We ran DFT-PBEsol on the band of the Si-O stretch of OH bonded to Hf and Si (mixed with the motion of the slab's own bonds; one mode per cell) at the reacting site after the step O-H* + HfBr4 → O-HfBr3* + HBr on (101)-oriented alpha-cristobalite SiO<sub>2</sub> with 4.9 Q3 Si-OH surface sites per nm² (1.6 nm² cell) (remark: not checked against measurements; the product may have lower forms; less sure, as it couples to atoms that were held) and found that its infrared band strength per cell for out-of-plane polarisation is 36 km/mol. When gaseous GaF3(CO) (name: carbonyltrifluorogallium) is calculated with ωB97M-V without VV10//ωB97X-D3(BJ), the total dipole moment is 3.28 D.